Calculated properties

According to DFT (r2SCAN), HfNiPtCu (I$\bar{4}$m2, no. 119) has a shortest Hf–Ni distance of 2.72 Å, a shortest Hf–Pt distance of 2.72 Å and a shortest Ni–Cu distance of 2.72 Å.